Computed values

With PBEsol on HSE06 geometries, we obtain for a complex of a silicon-on-hafnium substitution and a sulfur-on-oxygen substitution in monoclinic hafnium oxide in P21/c, No. 14 (-1 charge state, spin-1/2, at the O site with 4 Hf neighbors at an average distance of 2.20 Å, near-C1 symmetry) (remark: this charge is never the stable one) a sum of Hf atomic spin populations of 0.24 electrons, a sum of O atomic spin populations of 0.30 electrons, a sum of S atomic spin populations of 0.13 electrons and a sum of Si atomic spin populations of 0.33 electrons.